Computed values

PBE run on BaPSe₃ (#14), uniaxially strained by +1.6% along [001], zero transverse strain finished: hole mass (harmonic mean over directions) = 1.175 m_e, energy relative to the unstrained cell = 0.990 meV/atom, uniaxial stress, positive in tension = 0.681 GPa
RPBE run on ScInN2 (P4/mmm) (remark: doubtful) finished: hole mass (harmonic mean over directions) = 0.542 m_e